First-principles data

OZr2 (P-3m1) by PBEsol → average DOS within approximately ±0.2 eV of the Fermi level 0.332 states/eV per atom, mean Fermi speed 4.793 10⁵ m/s
HfSnS2Te2 (P-3m1), -1% biaxial strain in the (0001) plane by r2SCAN-L → average DOS within approximately ±0.2 eV of the Fermi level 0.188 states/eV per atom
AsAuSe (P21/m), pressurized to 3 GPa by PBEsol (remark: doubtful) → average DOS within approximately ±0.2 eV of the Fermi level 0.345 states/eV per atom
NbNi3 (Pmmn) by BEEF-vdW → average DOS within approximately ±0.2 eV of the Fermi level 0.650 states/eV per atom
AgAlCuTa (F-43m) by LDA (remark: doubtful) → average DOS within approximately ±0.2 eV of the Fermi level 0.692 states/eV per atom, mean Fermi speed 3.389 10⁵ m/s
ClLa2O4Sm (P4/mmm) by SOGGA → average DOS within approximately ±0.2 eV of the Fermi level 0.760 states/eV per atom, spin polarisation in the vicinity of the Fermi level 100 %, maximum site-projected spin moment 4.976 μB
ordered Sc3Hf0.5Zr0.5O (Cm) by WC → average DOS within approximately ±0.2 eV of the Fermi level 1.152 states/eV per atom
ruthenium carbide (Immm) by r2SCAN+SOC → average DOS within approximately ±0.2 eV of the Fermi level 0.437 states/eV per atom, mean Fermi speed 4.754 10⁵ m/s
BiO3Ti (R-3c) by PBEsol → average DOS within approximately ±0.2 eV of the Fermi level 0.425 states/eV per atom
ScZrNi4Al2 (P-6m2) by TM → average DOS within approximately ±0.2 eV of the Fermi level 0.764 states/eV per atom
Ni4Pt (I4/m), +2.4% (001) biaxial strain by WC → average DOS within approximately ±0.2 eV of the Fermi level 1.526 states/eV per atom, spin polarisation in the vicinity of the Fermi level -72.86 %, maximum site-projected spin moment 0.667 μB
O6PbTi2Zr (Fm-3m), pressurized to 8 GPa by optB86b-vdW (remark: doubtful) → average DOS within approximately ±0.2 eV of the Fermi level 0.409 states/eV per atom, maximum site-projected spin moment 0.855 μB
Ni2CuAl4 (R-3m) by HSE06 → average DOS within approximately ±0.2 eV of the Fermi level 0.264 states/eV per atom
dhcp aluminum, +1.5% (0001) biaxial strain by MS2 → average DOS within approximately ±0.2 eV of the Fermi level 0.391 states/eV per atom, mean Fermi speed 13.07 10⁵ m/s, E_strain 3.586 meV atom⁻¹, average in-plane stress (tensile positive) 1.827 GPa
ordered CdCuP0.5As0.5 (P-6m2) by PBEsol → average DOS within approximately ±0.2 eV of the Fermi level 0.263 states/eV per atom
AuC2V5 (Immm) by HSE06 → average DOS within approximately ±0.2 eV of the Fermi level 0.362 states/eV per atom
Co6SiGe3 (Cm), -3.6% uniaxial strain along [001], other dimensions held by r2SCAN (remark: doubtful: the average over energy may be far from the value at the Fermi level itself, and can even change the other way) → average DOS within approximately ±0.2 eV of the Fermi level 0.370 states/eV per atom
Ag3Ni (P4/mmm) by WC → average DOS within approximately ±0.2 eV of the Fermi level 0.597 states/eV per atom, mean Fermi speed 5.055 10⁵ m/s
ruthenium(IV) oxide (C2/m), +1% (001) biaxial strain by PBEsol → average DOS within approximately ±0.2 eV of the Fermi level 0.545 states/eV per atom, E_strain 1.466 meV atom⁻¹, average in-plane stress (tensile positive) 2.266 GPa
Al2BaO6Sn (P4/mmm) by AM05 → average DOS within approximately ±0.2 eV of the Fermi level 0.225 states/eV per atom
Cu2RuTa (Pmmn) by PBEsol → average DOS within approximately ±0.2 eV of the Fermi level 0.650 states/eV per atom
MgO6SrVZr (F-43m) by vdW-DF-C09 → average DOS within approximately ±0.2 eV of the Fermi level 0.278 states/eV per atom, spin polarisation in the vicinity of the Fermi level 85.88 %, maximum site-projected spin moment 0.844 μB
Cd2LaRh (Cmcm), +3% uniaxial strain along [010] by PBEsol (remark: doubtful: it relaxed to a cell whose proportions differ from the given one's by over 8%) → average DOS within approximately ±0.2 eV of the Fermi level 0.548 states/eV per atom, E_strain 6.134 meV atom⁻¹, uniaxial stress (tension positive) 2.945 GPa
InAlPAs (I41md) by MS2 → average DOS within approximately ±0.2 eV of the Fermi level 0.305 states/eV per atom
PdAg2CuIn2 (P3m1), on the lattice of NiAg2CuIn2 by LDA → average DOS within approximately ±0.2 eV of the Fermi level 0.250 states/eV per atom
Mo5NiPtTi (Pmm2), cell parameters taken from TiTa5NiPt by r2SCAN → average DOS within approximately ±0.2 eV of the Fermi level 1.194 states/eV per atom
FeNi3S4 (I-42m) by BLYP → average DOS within approximately ±0.2 eV of the Fermi level 0.916 states/eV per atom
silicon arsenide (Pnnm), pressurized to 8 GPa by PBEsol → average DOS within approximately ±0.2 eV of the Fermi level 0.244 states/eV per atom
AgCo2Sn4 (R-3m) by MS1 (remark: doubtful) → average DOS within approximately ±0.2 eV of the Fermi level 0.512 states/eV per atom
KNb2O6Y (I-42m), cell parameters taken from KLaNb2O6 by LDA → average DOS within approximately ±0.2 eV of the Fermi level 0.372 states/eV per atom
Co6TaW (I4mm) by HSE06 → average DOS within approximately ±0.2 eV of the Fermi level 0.265 states/eV per atom
AuPd3Ta4 (Pm), +1% (100) biaxial strain by r2SCAN+SOC → average DOS within approximately ±0.2 eV of the Fermi level 0.609 states/eV per atom